* tetragonal MgS in P42/mmc: r2SCAN meta-GGA ρ 2.03 g/cm^3, E_hull (compound itself excluded from the hull) 444 meV/atom, energy of cohesion 3.57 eV/atom [measured: MgS (Fm-3m): cohesive energy 739 kJ/mol (heats of formation); MgS (cubic, Fm-3m): density 2.68 g/cm³ (theoretical density)]
* monoclinic MgSi3 in P21/m: r2SCAN meta-GGA ρ 2.28 g/cm^3, E_hull (compound itself excluded from the hull) 83 meV/atom, energy of cohesion 3.92 eV/atom, total DOS at the Fermi energy 0.12 per eV per atom
* monoclinic FeMoO4 in C2/m: r2SCAN+U ρ 4.75 g/cm^3, E_hull (compound itself excluded from the hull) 35 meV/atom [measured: FeMoO4 (β (MnMoO4 type, monoclinic), C2/m): density 4.368 g/cm³ (X-ray density)]
* trigonal HgGa2S2 in P-3m1: r2SCAN+rVV10 ρ 6.46 g/cm^3, E_hull (compound itself excluded from the hull) 201 meV/atom, energy of cohesion 3.01 eV/atom, total DOS at the Fermi energy 0.37 per eV per atom
* tetragonal Mn2Pd6B in P4/mmm: r2SCAN meta-GGA ρ 9.75 g/cm^3, E_hull (compound itself excluded from the hull) 34 meV/atom, energy of cohesion 4.56 eV/atom, total DOS at the Fermi energy 0.20 per eV per atom
* monoclinic Si2B2O7 in C2/m: r2SCAN meta-GGA ρ 3.71 g/cm^3, E_hull (compound itself excluded from the hull) 304 meV/atom, energy of cohesion 6.28 eV/atom
* V2CN in P63/mmc: r2SCAN meta-GGA ρ 6.02 g/cm^3, energy of cohesion 6.35 eV/atom, total DOS at the Fermi energy 0.462 per eV per atom
* orthorhombic ScSiBi4 in Cmcm: r2SCAN+rVV10 ρ 8.48 g/cm^3, E_hull (compound itself excluded from the hull) 138 meV/atom, energy of cohesion 3.36 eV/atom, total DOS at the Fermi energy 0.51 per eV per atom
* tetragonal MnMoO4 in P-421m: r2SCAN+U ρ 5.48 g/cm^3, E_hull (compound itself excluded from the hull) 53 meV/atom, total DOS at the Fermi energy 0.01 per eV per atom [measured: MnMoO4 (α, C2/m): density 4.05 g/cm³ (297 K, pycnometry)]
* orthorhombic NbVO5 in Pmn21: r2SCAN meta-GGA ρ 4.05 g/cm^3, E_hull (compound itself excluded from the hull) 69 meV/atom, energy of cohesion 6.27 eV/atom
* monoclinic InHfSbS5 in P21/m: r2SCAN+rVV10 ρ 4.95 g/cm^3, E_hull (compound itself excluded from the hull) 28 meV/atom, energy of cohesion 4.44 eV/atom
* monoclinic ZnPdScF7 in P21/c: r2SCAN meta-GGA ρ 4.93 g/cm^3, energy of cohesion 4.45 eV/atom
* monoclinic Sc4Se5 in C2/m: r2SCAN+rVV10 ρ 4.85 g/cm^3, E_hull (compound itself excluded from the hull) -2 meV/atom, energy of cohesion 5.34 eV/atom, total DOS at the Fermi energy 0.41 per eV per atom
* hexagonal Pt2GaB2 in P63/mmc: r2SCAN meta-GGA ρ 11.98 g/cm^3, E_hull (compound itself excluded from the hull) 296 meV/atom, energy of cohesion 5.39 eV/atom, total DOS at the Fermi energy 0.32 per eV per atom
* Bi2PtO6 in P63/mcm: r2SCAN+rVV10 ρ 7.83 g/cm^3, E_hull (compound itself excluded from the hull) 318 meV/atom, energy of cohesion 3.89 eV/atom, total DOS at the Fermi energy 0.43 per eV per atom
* cubic CsBePO3F2 in P213: r2SCAN meta-GGA ρ 3.44 g/cm^3, E_hull (compound itself excluded from the hull) -13 meV/atom, energy of cohesion 5.16 eV/atom